DFT results

Formula; Case; Theory; Remark; QCC C_Q for In-115 [MHz]
a-InGaZnO4; "In atom (bonded to 6 O; 3.64 Å from the defect) at an O vacancy (charge +2; the missing O was bonded to 2 In and 1 Zn; nearest metals In at 1.9 Å, In at 2.3 Å, Zn at 2.4 Å, Ga at 3.4 Å and Ga at 3.5 Å)"; HSE06 on r2SCAN geometries; "such values missed their lab check, which had only other elements; a learned potential made the glass; includes a lasting rearrangement of the glass"; -347